Computed values

HISS predicts that a (100) slab of Ag₂Pt in P2/m (film 20.8 angstroms in thickness) has a calculated band gap of 0.00 eV.